DFT results

HSE06 predicts that FeNi7 (Fm-3m) (at the lattice parameters of FePd7) (remark: without LO-TO splitting) has a top optical phonon of 164 cm-1.